Q: What does Stillinger-Weber (force field) give for Cd2HgZnSe3S in Pmm2 (-1.2% biaxial strain in the (001) plane)?
A: The energy relative to the unstrained structure is 2.172 meV per atom and the mean in-plane stress σ_∥ (positive = tensile) is -1.149 GPa.

Q: What does DFT-PBEsol give for TiPd₇ in Fm3̄m?
A: The ΔE_f is -0.33 eV/atom.

Task: estimate the PBE0@PBE result for Li4NCl in R-3m (+1% biaxial strain in the (0001) plane).
Answer: calculated band gap 3.58 eV

Task: estimate the hybrid DFT (HSE06) result for half-Heusler NbIrGe in F-43m (+3% uniaxial strain along [111], other dimensions held).
Answer: calculated E_g (direct) 1.880 eV

Task: estimate the hybrid DFT (HSE06) result for Hf2ScN in P63/mmc (+2.4% uniaxial strain along [11-20]).
Answer: calculated band gap 0.00 eV

Task: estimate the DFT (r2SCAN) result for NiFe in Cmmm.
Answer: lowest ω_opt(Γ) (< 0 if imaginary) 154.7 1/cm

Q: What does DFT (r2SCAN) give for Cu₆Ge₂S in P6̄2m?
A: The calculated band gap is 0.00 eV.

Task: estimate the r2SCAN+D3(BJ) result for CuAlCOCl₄ in P1̄ (+1% uniaxial deformation along [100], cell otherwise fixed).
Answer: lowest ω_opt(Γ) (< 0 if imaginary) 31.43 1/cm